1. amorphous InGaZnO4 of low density (4.75 g/cm³), O atom (neighbours Ga at 1.81 Å (which has 4 O), In at 2.09 Å (5 O), Zn at 2.18 Å (5 O), In at 2.41 Å (5 O)), defect-free, quenched sample 8: r2SCAN (remark: not checked against measurements; a learned potential made the glass) initial-state chemical shift of the O 1s binding energy from its mean in the defect-free film -0.12 eV